First-principles data

With PET-OMat, harmonic, on a structure that the potential relaxed and DFT didn't, we obtain for CuTaF8 (P-1, no. 2) a lowest optical phonon at Γ (negative if imaginary) by a learned potential of 40 cm⁻¹, a highest phonon at Γ without the LO shift by a learned potential of 720 cm⁻¹, a lowest phonon among the waves that double the cell (negative if imaginary) by a learned potential of 13 cm⁻¹ and a top of the phonon spectrum by a learned potential of 720 cm⁻¹.
With PET-OMat, harmonic, on a structure that the potential relaxed and DFT didn't, we obtain for Li3BaHoO4 (Pnma, no. 62) a lowest optical phonon at Γ (negative if imaginary) by a learned potential of -45 cm⁻¹, a highest phonon at Γ without the LO shift by a learned potential of 642 cm⁻¹, a lowest phonon among the waves that double the cell (negative if imaginary) by a learned potential of -34 cm⁻¹, a most imaginary phonon (negative, or 0 if there is none) by a learned potential of -45 cm⁻¹ and a top of the phonon spectrum by a learned potential of 669 cm⁻¹.
With PET-MAD, harmonic, on a structure that the potential relaxed and DFT didn't, we obtain for Hf7Si (Fmmm, no. 69) a lowest optical phonon at Γ (negative if imaginary) by a learned potential of 16 cm⁻¹, a highest phonon at Γ without the LO shift by a learned potential of 381 cm⁻¹, a lowest phonon among the waves that double the cell (negative if imaginary) by a learned potential of 8 cm⁻¹, a most imaginary phonon (negative, or 0 if there is none) by a learned potential of 0 cm⁻¹, a top of the phonon spectrum by a learned potential of 381 cm⁻¹ and a mean phonon frequency by a learned potential of 134 cm⁻¹.
Calculations on BaHgGe2O6 (P-1, no. 2) with PET-MAD, harmonic, on a structure that the potential relaxed and DFT didn't yield a lowest optical phonon at Γ (negative if imaginary) by a learned potential of 48 cm⁻¹, a highest phonon at Γ without the LO shift by a learned potential of 835 cm⁻¹, a lowest phonon among the waves that double the cell (negative if imaginary) by a learned potential of 33 cm⁻¹, a most imaginary phonon (negative, or 0 if there is none) by a learned potential of 0 cm⁻¹, a top of the phonon spectrum by a learned potential of 858 cm⁻¹ and a mean phonon frequency by a learned potential of 343 cm⁻¹.
With PET-MAD, harmonic, on a structure that the potential relaxed and DFT didn't, we obtain for GaTiO3 (Pnnm) a lowest optical phonon at Γ (negative if imaginary) by a learned potential of -61 cm⁻¹, a highest phonon at Γ without the LO shift by a learned potential of 770 cm⁻¹, a lowest phonon among the waves that double the cell (negative if imaginary) by a learned potential of -60 cm⁻¹, a most imaginary phonon (negative, or 0 if there is none) by a learned potential of -61 cm⁻¹ and a top of the phonon spectrum by a learned potential of 802 cm⁻¹.
Calculations on Y2IrSe5 (Cm) with PET-MAD, harmonic, on a structure that the potential relaxed and DFT didn't yield a lowest optical phonon at Γ (negative if imaginary) by a learned potential of 6 cm⁻¹, a highest phonon at Γ without the LO shift by a learned potential of 285 cm⁻¹, a lowest phonon among the waves that double the cell (negative if imaginary) by a learned potential of 3 cm⁻¹, a most imaginary phonon (negative, or 0 if there is none) by a learned potential of 0 cm⁻¹, a top of the phonon spectrum by a learned potential of 285 cm⁻¹ and a mean phonon frequency by a learned potential of 147 cm⁻¹.
With PET-OMat, harmonic, on a structure that the potential relaxed and DFT didn't, we obtain for Sc2RhO5 (Pmn21, no. 31) a lowest optical phonon at Γ (negative if imaginary) by a learned potential of 11 cm⁻¹, a highest phonon at Γ without the LO shift by a learned potential of 739 cm⁻¹, a lowest phonon among the waves that double the cell (negative if imaginary) by a learned potential of 5 cm⁻¹, a most imaginary phonon (negative, or 0 if there is none) by a learned potential of 0 cm⁻¹, a top of the phonon spectrum by a learned potential of 739 cm⁻¹ and a mean phonon frequency by a learned potential of 372 cm⁻¹.
With PET-MAD, harmonic, on a structure that the potential relaxed and DFT didn't, we obtain for Pt2Au2ZrO5 (Pm) a lowest optical phonon at Γ (negative if imaginary) by a learned potential of 9 cm⁻¹, a highest phonon at Γ without the LO shift by a learned potential of 798 cm⁻¹, a lowest phonon among the waves that double the cell (negative if imaginary) by a learned potential of -30 cm⁻¹, a most imaginary phonon (negative, or 0 if there is none) by a learned potential of -30 cm⁻¹ and a top of the phonon spectrum by a learned potential of 810 cm⁻¹.